DFT results

Within r2SCAN, an O atom (bonded to 1 In, 1 Ga and 1 Zn; to 1 In, 1 Ga and 2 Zn without the defect; 2.89 Å from the defect) at interstitial H (charge +1; as a hydroxyl; nearest metals Ga at 2.5 Å, In at 2.7 Å, In at 2.7 Å, In at 2.8 Å and Zn at 3.1 Å) in amorphous InGaZnO4 of low density (5.53 g/cm³) (remark: such values missed their lab check; a learned potential made the glass) is found to have a nuclear quadrupole coupling constant C_Q of ¹⁷O of 3.82 MHz and an asymmetry parameter of the nuclear quadrupole interaction of 0.12.